Formula & Case & Theory & Remark & Result \\
\hline
bare (111)-oriented iridium surface & Cl atom (in CH3Cl2Si; bonded to Si) of reacted SiMeCl3 (split into CH3Cl2Si (on Ir) and Cl (on Ir)), coverage 0.98 per nm² & PBEsol ΔSCF on r2SCAN+rVV10 geometries & not checked against measurements; other products may be lower & core-level Cl 2p3/2 binding-energy shift (relative to Cl bonded to Si in gaseous SiMeCl3, after adding the adsorbate-free surface's work function) -1.92 eV \\
bare NiAl(110) & Cl atom (bonded to Ni and 2 Al of the surface) of reacted PCl3 (split into P (on Al and Ni) and 3 × Cl (on Al and Ni)), coverage 1.08 per nm² & RPBE ΔSCF on r2SCAN+rVV10 geometries & not checked against measurements; other products may be lower & ΔBE(Cl 2p3/2) vs. Cl bonded to P in PCl3(g) (adsorbate-free surface work function Φ added) -2.82 eV \\
clean (0001)-oriented α-Al2O3 surface & Cl atom (bonded to Zr, and to Al of the surface; Cl-Zr 2.58 Å, Cl-surface Al 2.29 Å) of intact adsorbed ZrCl4, coverage 0.73 per nm² & HSE06 ΔSCF on r2SCAN+rVV10 geometries & not checked against measurements & Cl 2p3/2 binding energy shift relative to Cl bonded to Zr in gas-phase ZrCl4 -0.91 eV \\
α-quartz SiO2(0001) with 9.7 geminal silanols per nm² & Cl atom (bonded to Al; accepting an H bond from O) of intact adsorbed AlMe2Cl, coverage 0.70 per nm² & PBEsol ΔSCF on r2SCAN+rVV10 geometries & not checked against measurements & core-level Cl 2p3/2 binding-energy shift (relative to Cl bonded to Al in gaseous AlMe2Cl) -1.11 eV \\
clean RuAl(110) surface & Cl atom (bonded to Ru of the surface) of intact adsorbed SnCl4, coverage 1.00 per nm² & PBEsol ΔSCF on r2SCAN+rVV10 geometries & not checked against measurements; partly dissociated, with a bond stretched by over 18%; at best metastable, as a reacted form is lower & ΔBE(Cl 2p3/2) vs. Cl bonded to Sn in SnCl4(g) (adsorbate-free surface work function Φ added) -3.81 eV \\
bare (111)-oriented copper surface & Cl atom (in Cl3Hf; bonded to Hf; one of 3 alike) of the adsorbed product of the step HfCl4 → HfCl3* + Cl*, coverage 1.14 per nm² & RPBE ΔSCF on r2SCAN+rVV10 geometries & not checked against measurements; the product may have lower forms & ΔBE(Cl 2p3/2) vs. Cl bonded to Hf in HfCl4(g) (adsorbate-free surface work function Φ added) -2.50 eV \\
bare (0001)-oriented cobalt surface & Cl atom (in ClMoO2; bonded to Mo, and to Co of the surface) of reacted MoO2Cl2 (split into ClMoO2 (on Co) and Cl (on Co)), coverage 1.19 per nm² & r2SCAN ΔSCF on r2SCAN+rVV10 geometries & not checked against measurements; other products may be lower & ΔBE(Cl 2p3/2) vs. Cl bonded to Mo in MoO2Cl2(g) (adsorbate-free surface work function Φ added) -2.79 eV; ΔBE_initial(Cl 2p3/2) vs. Cl bonded to Mo in MoO2Cl2(g), with Φ of the adsorbate-free surface added -0.05 eV; core-hole screening part of the Cl 2p3/2 CLS relative to Cl bonded to Mo in an isolated MoO2Cl2 molecule, with the pre-adsorption surface work function added to the binding energy -2.74 eV \\
bare (001) surface of C54-TiSi2 & Cl atom (in Cl3Si; bonded to Si, and to Ti of the surface; one of 2 alike) of reacted SiCl4 (split into Cl3Si (on Si and Ti) and Cl (on Ti)), coverage 0.64 per nm² & PBEsol ΔSCF on r2SCAN+rVV10 geometries & not checked against measurements; the thin slab distorts; the surface is metastable, as it has a lower form; other products may be lower & ΔBE(Cl 2p3/2) vs. Cl bonded to Si in SiCl4(g) (adsorbate-free surface work function Φ added) -2.76 eV \\
bare (111)-oriented platinum surface & Cl atom (bonded to 3 Pt of the surface) of the adsorbed product of the step HfCl4 → HfCl3* + Cl*, coverage 0.94 per nm² & r2SCAN ΔSCF on r2SCAN+rVV10 geometries & not checked against measurements; the program warned about the relaxation's electronic state; the product may have lower forms & ΔBE(Cl 2p3/2) vs. Cl bonded to Hf in HfCl4(g) (adsorbate-free surface work function Φ added) -1.89 eV; ΔBE_initial(Cl 2p3/2) vs. Cl bonded to Hf in HfCl4(g), with Φ of the adsorbate-free surface added 1.58 eV; core-hole screening part of the Cl 2p3/2 CLS relative to Cl bonded to Hf in an isolated HfCl4 molecule, with the pre-adsorption surface work function added to the binding energy -3.47 eV \\
bare a-InGaZnO4 surface & Cl atom (bonded to Ti, and to Zn of the surface) of intact adsorbed TiCl4, coverage 0.86 per nm² & PBEsol ΔSCF on r2SCAN+rVV10 geometries & not checked against measurements; one small patch, and a learned potential made the glass & Cl 2p3/2 binding energy shift relative to Cl bonded to Ti in gas-phase TiCl4 -1.38 eV \\
p(2×1)-O/Mo(110) (0.5 ML, threefold hollow) & Cl atom (bonded to 3 Mo of the surface) of reacted SiCl4 (split into Cl3Si (on O) and Cl (on Mo)), coverage 0.89 per nm² & PBEsol ΔSCF on r2SCAN+rVV10 geometries & not checked against measurements; other products may be lower & ΔBE(Cl 2p3/2) vs. Cl bonded to Si in SiCl4(g) (adsorbate-free surface work function Φ added) -2.35 eV \\
bare anatase TiO2(101) & Cl atom (bonded to Ti of the surface) of the adsorbed product of the step HfCl4 → HfCl3* + Cl*, coverage 0.86 per nm² & HSE06 ΔSCF on r2SCAN+rVV10 geometries & not checked against measurements; the product may have lower forms & Cl 2p3/2 binding energy shift relative to Cl bonded to Hf in gas-phase HfCl4 -2.96 eV \\
clean AlN(10-10) surface & Cl atom (bonded to Al of the surface) of reacted SiMe3Cl (split into C3H9Si (on Al and N) and Cl (on Al)), coverage 1.08 per nm² & PBEsol ΔSCF on r2SCAN+rVV10 geometries & not checked against measurements; other products may be lower & core-level shift (CLS) of Cl 2p3/2 with respect to Cl bound to Si in the free chlorotrimethylsilane molecule -1.78 eV \\
pristine (110) facet of rutile-type SnO2 & Cl atom (bonded to Sn of the surface) of the adsorbed product of the step MoO2Cl2 → MoO2Cl* + Cl*, coverage 0.78 per nm² & HSE06 ΔSCF on r2SCAN+rVV10 geometries & not checked against measurements; the product may have lower forms & Cl 2p3/2 binding energy shift relative to Cl bonded to Mo in gas-phase MoO2Cl2 -2.33 eV \\
clean GaN(10-10) surface & Cl atom (in Cl3Hf; bonded to Hf) of the adsorbed product of the step HfCl4 → HfCl3* + Cl*, coverage 1.01 per nm² & PBEsol ΔSCF on r2SCAN+rVV10 geometries & not checked against measurements; the product may have lower forms & Cl 2p3/2 binding energy shift relative to Cl bonded to Hf in gas-phase HfCl4 -1.83 eV \\
pristine NiSi(010) in the Pnma setting with b as the smallest lattice parameter & Cl atom (in Cl2Sn; bonded to Sn, and to 2 Ni of the surface) of reacted SnCl4 (split into Cl2Sn (on Ni and Si) and 2 × Cl (on Si)), coverage 0.89 per nm² & RPBE ΔSCF on r2SCAN+rVV10 geometries & not checked against measurements; the thin slab distorts; the surface is metastable, as it has a lower form; other products may be lower & ΔBE(Cl 2p3/2) vs. Cl bonded to Sn in SnCl4(g) (adsorbate-free surface work function Φ added) -3.35 eV \\
bare TiN(100) & Cl atom (in Cl3Hf; bonded to Hf, and to Ti of the surface; one of 3 alike) of the adsorbed product of the step HfCl4 → HfCl3* + Cl*, coverage 0.86 per nm² & RPBE ΔSCF on r2SCAN+rVV10 geometries & not checked against measurements; the program warned about the relaxation's electronic state; the product may have lower forms & ΔBE(Cl 2p3/2) vs. Cl bonded to Hf in HfCl4(g) (adsorbate-free surface work function Φ added) -3.56 eV \\
Si-terminated bare CoSi2(111) surface (outermost trilayer Si-Co-Si) & Cl atom (bonded to Mo, and to Si of the surface) of intact adsorbed MoO2Cl2, coverage 0.91 per nm² & RPBE ΔSCF on r2SCAN+rVV10 geometries & not checked against measurements; partly dissociated, with a bond stretched by over 18% & ΔBE(Cl 2p3/2) vs. Cl bonded to Mo in MoO2Cl2(g) (adsorbate-free surface work function Φ added) -2.94 eV \\
hydroxylated monoclinic ZrO2(001), with 7.5 bridging OH per nm² & Cl atom (in ClMoO2; bonded to Mo; accepting an H bond from O) of the adsorbed product of the step O-H* + MoO2Cl2 → O-MoO2Cl* + HCl, coverage 0.93 per nm² & HSE06 ΔSCF on r2SCAN+rVV10 geometries & not checked against measurements; the product may have lower forms & Cl 2p3/2 binding energy shift relative to Cl bonded to Mo in gas-phase MoO2Cl2 -3.02 eV \\
bare (111)-oriented aluminum surface & Cl atom (bonded to Al of the surface) of adsorbed atomic Cl, coverage 0.91 per nm² & r2SCAN ΔSCF on r2SCAN+rVV10 geometries & not checked against measurements & ΔBE(Cl 2p3/2) vs. Cl bonded to H in HCl(g) (adsorbate-free surface work function Φ added) -5.20 eV; ΔBE_initial(Cl 2p3/2) vs. Cl bonded to H in HCl(g), with Φ of the adsorbate-free surface added -1.53 eV; core-hole screening part of the Cl 2p3/2 CLS relative to Cl bonded to H in an isolated HCl molecule, with the pre-adsorption surface work function added to the binding energy -3.67 eV \\
clean Si(100)-p(2×2) with buckled dimers & Cl atom (bonded to Ta, and to Si of the surface; one of 2 alike) of intact adsorbed TaCl5, coverage 0.85 per nm² & r2SCAN ΔSCF on r2SCAN+rVV10 geometries & not checked against measurements; partly dissociated, with a bond stretched by over 18%; at best metastable, as a reacted form is lower & Cl 2p3/2 core-electron binding energy shift (ΔCEBE) from Cl attached to Ta by a bond of 2.27 Å in gaseous TaCl5 -1.79 eV; initial-state part of the Cl 2p3/2 shift (relative to Cl bonded to Ta in gaseous TaCl5, 2.27 Å from its heavy neighbour) 0.21 eV; final-state (screening) part of the Cl 2p3/2 shift (relative to Cl bonded to Ta in gaseous TaCl5, 2.27 Å from its heavy neighbour) -2.00 eV \\
Ru(0001), with a quarter layer of O in hcp hollows (2×2) & Cl atom (bonded to 3 Ru of the surface) of the adsorbed product of the step HfCl4 → HfCl3* + Cl*, coverage 0.99 per nm² & PBEsol ΔSCF on r2SCAN+rVV10 geometries & not checked against measurements; the product may have lower forms & ΔBE(Cl 2p3/2) vs. Cl bonded to Hf in HfCl4(g) (adsorbate-free surface work function Φ added) -2.20 eV \\
Si0.5Ge0.5(100)-(2×1) with the dangling bond of every dimer atom saturated by one H & Cl atom (in Cl3Hf; bonded to Hf; one of 3 alike) of the adsorbed product of the step Si-H* + HfCl4 → Si-HfCl3* + HCl, coverage 0.82 per nm² & r2SCAN ΔSCF on r2SCAN+rVV10 geometries & not checked against measurements; one random arrangement of the alloy; the product may have lower forms & Cl 2p3/2 binding energy shift relative to Cl bonded to Hf in gas-phase HfCl4 -1.81 eV; initial-state component of the Cl 2p3/2 binding energy shift with respect to Cl bound to Hf in gaseous HfCl4 -0.19 eV; Cl 2p3/2 BE shift due to final-state effects, referenced to Cl bound to Hf in HfCl4 vapor -1.62 eV \\
bare (110)-oriented tungsten surface & Cl atom (bonded to Si, and to W of the surface; one of 3 alike) of intact adsorbed SiHCl3, coverage 0.88 per nm² & r2SCAN ΔSCF on r2SCAN+rVV10 geometries & not checked against measurements; at best metastable, as a reacted form is lower & ΔBE(Cl 2p3/2) vs. Cl bonded to Si in SiHCl3(g) (adsorbate-free surface work function Φ added) -0.86 eV; ΔBE_initial(Cl 2p3/2) vs. Cl bonded to Si in SiHCl3(g), with Φ of the adsorbate-free surface added 1.82 eV; core-hole screening part of the Cl 2p3/2 CLS relative to Cl bonded to Si in an isolated SiHCl3 molecule, with the pre-adsorption surface work function added to the binding energy -2.68 eV \\
hydroxylated monoclinic HfO2(-111) surface (2.3 terminal OH/nm², 2.3 bridging OH/nm²) & Cl atom (bonded to Hf of the surface; accepting an H bond from O) of reacted SiCl4 (split into Cl3Si (on Hf and O) and Cl (on Hf)), coverage 0.76 per nm² & HSE06 ΔSCF on r2SCAN+rVV10 geometries & not checked against measurements; other products may be lower & Cl 2p3/2 binding energy shift relative to Cl bonded to Si in gas-phase SiCl4 -4.00 eV \\
bare (111)-oriented rhodium surface & Cl atom (bonded to Si, and to Rh of the surface; one of 4 alike) of intact adsorbed Si2Cl6, coverage 1.01 per nm² & RPBE ΔSCF on r2SCAN+rVV10 geometries & not checked against measurements; at best metastable, as a reacted form is lower & ΔBE(Cl 2p3/2) vs. Cl bonded to Si in Si2Cl6(g) (adsorbate-free surface work function Φ added) -1.30 eV \\
a-Si3N4 with 4.3 NH2/nm² and 4.3 NH/nm² & Cl atom (in Cl3Hf; bonded to Hf; one of 3 alike) of the adsorbed product of the step N-H* + HfCl4 → N-HfCl3* + HCl, coverage 0.86 per nm² & HSE06 ΔSCF on r2SCAN+rVV10 geometries & not checked against measurements; one small patch, and a learned potential made the glass; the surface is metastable, as it has a lower form; the product may have lower forms & Cl 2p3/2 binding energy shift relative to Cl bonded to Hf in gas-phase HfCl4 -3.55 eV \\